Calculated properties

layer-ordered wurtzite AlN with In on 16.7% of cation sites, all in every second (0001) cation layer, fully relaxed Al₄₀In₈N₄₈ supercell | HSE06 (remark: not checked against measurements) | lattice constant a: 3.172 Å | lattice constant c: 5.107 Å
perovskite BaTiO3 with 3 Sn for Ti in 8 formula units, one quasi-random cell, stress-free, space group Cm, pseudocubic axes a ≤ b ≤ c | LDA (remark: not checked against measurements) | lattice constant a: 3.988 Å | lattice constant b: 4.011 Å | lattice constant c: 4.011 Å | volume per formula unit: 64.18 Å³ | mean bond angle at the anions that join octahedra: 175.7 degrees | largest deviation of a cell angle from 90°: 0.1 degrees